{"formula": "wurtzite aluminum nitride", "sg": "P6₃mc", "case": "Siᵢ, net charge +2 e", "xc": "HSE06", "remark": "rough, as a distortion around the defect is nearly unstable", "stretching force constant between Si and N (the 3 nearest N) [eV/Å²]": 11.8, "stretching force constant between Si and Al (the 3 nearest Al) [eV/Å²]": 8.8, "stretching force constant between Si and Al (the 4th to 6th nearest Al) [eV/Å²]": 9.4}
{"formula": "monoclinic gallium(III) oxide", "case": "Ca_Ga, octahedrally coordinated Ga site, q = -1, defect density 1e20 cm⁻³, without phonon-carrier scattering, orientation-averaged", "xc": "HSE06 (partly with r²SCAN force constants) + T-matrix and Boltzmann transport", "remark": "the same calculation in r2SCAN missed its lab check on dopants that give free carriers; the defect's scattering is probably a little low; probably a little high, from the phonon mesh", "reduction of the lattice thermal conductivity at 300 K [%]": 8.9, "added thermal resistivity at 300 K [m K/kW]": 6.0}
{"formula": "Si in place of C close to the boundary between the SiO₂ film and the 4H-SiC(112̄0) substrate", "case": "at a depth of 3.7 Å in the 4H-SiC from interface 2, site bound to 4 Si", "xc": "HSE06", "remark": "one site in one model; includes a wider rearrangement of the stack; not converged with the cell's size; its depth differs with its charge; this method missed its lab check", "vertical level above valence band of 4H-SiC (charge +3 to +2) [eV]": 1.56, "relaxation energy after the vertical transition (charge +3 to +2) [eV]": 0.71, "vertical level above valence band of 4H-SiC (charge +2 to +3) [eV]": 0.23, "relaxation energy after the vertical transition (charge +2 to +3) [eV]": 0.62, "mass-weighted displacement ΔQ between the charge states (+3/+2) [amu^½ Å]": 2.1}
{"formula": "silicon nitride (Si₃N₄)", "case": "Si primary knock-on atom (PKA), one simulation in a β-Si₃N₄-type supercell of 182 atoms at 0 K, 22.6 eV transferred to an atom bound to 4 N atoms, driving it towards one of them roughly 3° off that bond's line, 3° off the direction of a bonded atom and 90° off the c direction, along a line passing 0.1 Å from the N atom 1.7 Å further on", "xc": "r²SCAN molecular dynamics", "distance of the struck atom from its site (at 3.61 fs) [Å]": 0.43, "distance of the struck atom from its site (at 5.45 fs) [Å]": 0.60, "distance of the struck atom from its site (at 7.47 fs) [Å]": 0.72, "distance of the struck atom from its site (at 10.97 fs) [Å]": 0.81, "distance of the struck atom from its site (at 16.29 fs) [Å]": 0.84, "distance of the struck atom from its site (at 24.18 fs) [Å]": 0.76}
{"formula": "an isolated pair of neutral Ga and Bi atoms", "case": "lowest electronic state found, relative to the separate atoms", "xc": "scalar-relativistic Hartree-Fock", "remark": "not checked against measurements", "interaction energy (0.35 Å apart) [eV]": 8928.8, "interaction energy (0.4 Å apart) [eV]": 6164.8, "interaction energy (0.45 Å apart) [eV]": 4369.1, "interaction energy (0.5 Å apart) [eV]": 3123.3, "interaction energy (0.6 Å apart) [eV]": 1657.3, "interaction energy (0.7 Å apart) [eV]": 949.2}
{"formula": "Pt adatom on Cu(100)", "case": "before reaction with the surface", "xc": "r²SCAN+rVV10", "remark": "this method missed its lab check", "binding energy against the free atom (positive if bound) [eV]": 5.41}
{"formula": "the gas-phase reaction Si2H6 → SiH(SiH3) + H2", "xc": "transition-state theory on ωB97M-V//PBE0-D3(BJ)", "remark": "not checked against measurements; the saddle lies below the separated products", "log10 of the high-pressure rate constant in s⁻¹ (200 °C)": -9.0, "log10 of the high-pressure rate constant in s⁻¹ (300 °C)": -4.9, "log10 of the high-pressure rate constant in s⁻¹ (400 °C)": -2.0}
{"formula": "H_i near the a-Al₂O₃/a-SiO₂ interface", "case": "depth of 0.3 Å in amorphous SiO₂ from interface 2, 1 O neighbor(s) in charge state +1, 1 Al neighbor(s) in charge state -1, E_F = E_VBM of a-Al₂O₃, referenced to molecular H₂", "xc": "HSE06", "remark": "one site in one model; the H stays a proton, with its electrons on the stack's own atoms; not checked against measurements", "formation energy (charge 0) [eV]": 1.94}
{"formula": "tungsten disilicide (WSi₂)", "sg": "I4/mmm", "case": "Ta_W", "xc": "r2SCAN", "Bader charge of Ta [e]": 0.80, "magnetic moment of Ta [μB]": 0.0, "relaxation volume [Å³]": 2.8, "shortest Ta-Si distance [Å]": 2.61, "shortest Ta-W distance [Å]": 3.23}
{"formula": "amorphous phase of GeSe₂", "case": "reaction Se-Se + HF → Se-F + H-Se of one molecule with one Se-Se bond, at one 2.41 Å bond picked for a low transition state and for a low product, with the attacked Se bonded to 1 Ge and 1 Se, and the leaving Se to 1 Ge and 1 Se at an angle of 86° to the bond, with the molecule beside it, before it reacts", "xc": "r²SCAN+rVV10", "remark": "a learned potential made the glass", "distance from the attacked Se to the leaving Se [Å]": 2.38, "distance from the attacked Se to the molecule's F [Å]": 3.90, "distance from the molecule's F to the transferred H [Å]": 0.94, "distance from the leaving Se to the transferred H [Å]": 4.24}
{"formula": "a-InGaZnO₄ at a low density of 5.53 g/cm³", "case": "O atom (neighbours In at 2.09 Å (which has 5 O), In at 2.21 Å (6 O), In at 2.22 Å (6 O), In at 2.45 Å (6 O)), sample 2, generated by quenching, no defect introduced, smeared by 1 eV, energy axis anchored to the peak position measured for ZnO", "xc": "r²SCAN with a full core hole", "remark": "such values missed their lab check; a learned potential made the glass", "onset of the O K-edge absorption (where the cross-section reaches 0.25 Mb) [eV]": 531.09, "centroid of the O K-edge absorption (over 528 to 548 eV) [eV]": 538.15, "peak energy of the O K-edge absorption (1st of 3 peaks) [eV]": 532.9, "peak energy of the O K-edge absorption (2nd of 3 peaks) [eV]": 538.2, "peak energy of the O K-edge absorption (3rd of 3 peaks) [eV]": 545.9}
{"formula": "zinc-blende Si₀.₅Ge₀.₅", "sg": "F4̄3m", "case": "Siᵢ, ordered alloy, total magnetic moment 1 μB for q = +1 and 0 μB for q = 0", "xc": "DD-r²SCAN", "remark": "one charge is never the lowest (negative U); such values missed their lab check", "relaxation energy (charge +1, from the geometry of charge 0) [eV]": 0.29, "relaxation energy (charge 0, from the geometry of charge +1) [eV]": 0.39}